DFT (PBEsol) predicts that WMoGe [P3m1, trigonal] (remark: doubtful: the cell is unstable against strain in DFT) has an elastic tensor component C11 of 231.3 GPa, an elastic tensor component C12 of 233.2 GPa, an elastic tensor component C13 of 193.3 GPa, an elastic tensor component C33 of 363.9 GPa and an elastic tensor component C44 of 61.28 GPa. DFT (PBEsol) predicts that zincblende gallium antimonide [F4̄3m, cubic] has an elastic tensor component C11 of 78.58 GPa and an elastic tensor component C12 of 36.27 GPa. In the lab, it shows a C11 of 89.7 GPa (302 K, ultrasonic pulse-echo) and a C12 of 40.26 GPa (zincblende, 298 K).